Calculated properties

[r2SCAN+U] Ba2PmMoO6 (No. 12): electron effective mass along the b axis = 0.69 m_e, effective electron mass in the a direction = 0.69 m_e
[DFT-r2SCAN] ZnInAlS4 (I-4): electron eff. mass (ab plane) = 0.25 m_e, effective mass of electrons along the crystallographic c axis = 0.35 m_e
[DFT-r2SCAN] K5TcO6 (No. 12): electron m* at 7° relative to [101] = 2.0 m_e, electron effective mass along the b axis = 2.8 m_e, electron m* at 8° relative to [10−1] = 3.4 m_e
[r2SCAN+rVV10] Rb3K2TlCl6 (No. 12): electron effective mass along the b axis = 0.48 m_e, effective mass of electrons along the crystallographic c axis = 0.72 m_e, effective electron mass along a* = 16 m_e
[r2SCAN+U] MnIn2GaO6 (No. 1): electron mass 2° off the a-axis = 5.5 m_e, electron effective mass along a direction 12° from [001] = 25 m_e
[r2SCAN+rVV10] C4H14CaN2O7 (No. 2): electron mass 7° off the a-axis = 1.6 m_e, effective electron mass at 17° to the b* axis = 11 m_e, electron effective mass along a direction 8° from the reciprocal axis c* = 20 m_e
[DFT-r2SCAN] Li4NI (No. 57): effective electron mass in the a direction = 0.32 m_e, electron effective mass along the b axis = 0.38 m_e, effective mass of electrons along the crystallographic c axis = 0.39 m_e
[r2SCAN+rVV10] C17H16F2O2 (No. 2): electron m* at 24° relative to [1−10] = 4.5 m_e, electron m* at 28° relative to [110] = 17 m_e, electron effective mass along a direction 17° from [001] = 19 m_e
[DFT-r2SCAN] Ca2PdSnO6 (No. 14): electron effective mass along the b axis = 1.6 m_e, electron m* at 26° relative to [101] = 2.0 m_e, electron m* at 9° relative to [10−1] = 2.4 m_e
[r2SCAN+U] RbVOF3 (No. 55): effective mass of electrons along the crystallographic c axis = 3.0 m_e
[DFT-r2SCAN] Gd2O2(SeO4) (No. 121): electron eff. mass (ab plane) = 0.70 m_e, effective mass of electrons along the crystallographic c axis = 0.91 m_e
[DFT-r2SCAN] K2Rh2GeO6 (No. 12): electron mass 14° off the a-axis = 2.2 m_e, electron effective mass along the b axis = 4.1 m_e, electron effective mass along a direction 14° from the reciprocal axis c* = 5.4 m_e
[DFT-r2SCAN] CuPdO2 (No. 53): electron effective mass along the b axis = 1.8 m_e, effective electron mass in the a direction = 1.9 m_e, effective mass of electrons along the crystallographic c axis = 3.4 m_e
[r2SCAN+U+rVV10] Cs3Mn2SnBr9 (P-3m1): electron eff. mass (ab plane) = 0.34 m_e, effective mass of electrons along the crystallographic c axis = 0.51 m_e
[DFT-r2SCAN] SrB2O4 (strontium metaborate) (No. 9): conduction-band effective mass along the [101] axis = 0.44 m_e, electron effective mass along the b axis = 0.58 m_e, electron m* at 7° relative to [10−1] = 0.72 m_e
[DFT-r2SCAN] palmierite-type strontium orthovanadate: electron eff. mass (ab plane) = 2.7 m_e, effective mass of electrons along the crystallographic c axis = 2.5 m_e